First-principles data

Crystal & System & Method & Remark & Result \\
\hline
non-crystalline Ga-Zn oxide of metal composition Ga:Zn = 5:1 & Zn atom (bonded to 5 O; 3.79 Å from the defect) at an O vacancy holding one H (charge -1; as H on metal; the missing O was bonded to 3 Ga; nearest metals Ga at 1.6 Å, Ga at 1.7 Å, Ga at 2.1 Å, Ga at 3.2 Å and Ga at 3.6 Å) & LAK on r²SCAN geometries & such values missed their lab check; a learned potential made the glass; metals trap two of the electrons & quadrupole coupling C_Q of ⁶⁷Zn -10.1 MHz \\
non-crystalline In-Zn oxide of metal composition In:Zn = 1:3 & Zn atom (bonded to 4 O; 3.66 Å from the defect) at interstitial H (charge -1; as a hydroxyl; nearest metals Zn at 2.3 Å, Zn at 2.5 Å, Zn at 2.7 Å, In at 2.7 Å and In at 2.7 Å) & HSE06 on r²SCAN geometries & such values missed their lab check; a learned potential made the glass; it may ionize in a larger cell; metals trap two of the electrons, and in HSE06 such forms are almost never as stable as charge +1 & quadrupole coupling C_Q of ⁶⁷Zn 11.2 MHz \\
non-crystalline Ga-Zn oxide of metal composition Ga:Zn = 1:1 & Zn atom (bonded to 4 O; 3.86 Å from the defect) at an O vacancy (charge 0; the missing O was bonded to 2 Ga and 1 Zn; nearest metals Ga at 1.5 Å, Ga at 1.6 Å, Zn at 2.3 Å, Zn at 3.3 Å and Ga at 3.6 Å) & HSE06 on r²SCAN geometries & such values missed their lab check; a learned potential made the glass & quadrupole coupling C_Q of ⁶⁷Zn -20.1 MHz \\
non-crystalline Ga-Zn oxide of metal composition Ga:Zn = 1:2 & Zn atom (bonded to 4 O at 1.91 to 2.06 Å), quenched structure 6, no defects & r²SCAN with semicore states & such values missed their lab check; a learned potential made the glass & quadrupole coupling C_Q of ⁶⁷Zn 22.4 MHz \\
non-crystalline In–Ga–Zn oxide with [In]:[Ga]:[Zn] = 2:1:3 & Zn atom (bonded to 4 O; 3.07 Å from the defect) at an O vacancy holding one H (charge +1; as H on metal; the missing O was bonded to 1 In, 1 Ga and 1 Zn; nearest metals Zn at 1.9 Å, In at 2.2 Å, In at 3.0 Å, Zn at 3.1 Å and Zn at 3.1 Å) & HSE06 on r²SCAN geometries & such values missed their lab check; a learned potential made the glass; includes a lasting rearrangement of the glass; the sign means little, as η is near 1 & quadrupole coupling C_Q of ⁶⁷Zn -20.0 MHz \\
amorphous In-Zn oxide (In:Zn = 1:5) & Zn atom (bonded to 4 O; 2.95 Å from the defect) at an O vacancy holding one H (charge +1; as H on metal; the missing O was bonded to 2 In and 1 Zn; nearest metals Zn at 2.0 Å, In at 2.1 Å, In at 2.5 Å, Zn at 2.8 Å and Zn at 3.2 Å) & r²SCAN & such values missed their lab check; a learned potential made the glass & quadrupole coupling C_Q of ⁶⁷Zn 35.0 MHz; field-gradient asymmetry η 0.22 \\
non-crystalline Ga-Zn oxide of metal composition Ga:Zn = 1:5 & Zn atom (with a share of the trapped electrons; neighbours O at 1.94, 2.01 and 2.22 Å; nearest metal Zn at 2.32 Å; 2.02 Å from the defect) at an O vacancy holding one H (charge -1; as H on metal; the missing O was bonded to 5 Zn; nearest metals Zn at 2.0 Å, Zn at 2.0 Å, Zn at 2.2 Å, Zn at 2.4 Å and Zn at 2.5 Å) & LAK on r²SCAN geometries & such values missed their lab check; a learned potential made the glass; it may ionize in a larger cell; metals trap two of the electrons, and in HSE06 such forms are almost never as stable as charge +1 & quadrupole coupling C_Q of ⁶⁷Zn 25.2 MHz; field-gradient asymmetry η 0.69 \\
non-crystalline In–Ga–Zn oxide with [In]:[Ga]:[Zn] = 1:3:6 & Zn atom (neighbours O at 2.01, 2.02 and 2.06 Å; H at 1.69 Å; nearest metal Zn at 2.88 Å; 1.69 Å from the defect) at an O vacancy holding one H (charge +1; as H on metal; the missing O was bonded to 1 Ga and 3 Zn; nearest metals Zn at 1.8 Å, Zn at 1.8 Å, Zn at 2.7 Å, Zn at 2.9 Å and Ga at 2.9 Å) & r²SCAN & such values missed their lab check; a learned potential made the glass; includes a lasting rearrangement of the glass & quadrupole coupling C_Q of ⁶⁷Zn 23.1 MHz; field-gradient asymmetry η 0.35 \\